{"compound": "monoclinic HfNbTi2O8", "space_group": "No. 8", "system": "-1.6% biaxial strain parallel to (100)", "method": "SevenNet-l3i5 (machine-learned potential)", "atomic volume [Å^3/atom]": 13.2}
{"compound": "zinc-blende germanium carbide", "system": "-2.25% biaxial strain parallel to (110)", "method": "GGA-PBEsol", "atomic volume [Å^3/atom]": 11.5}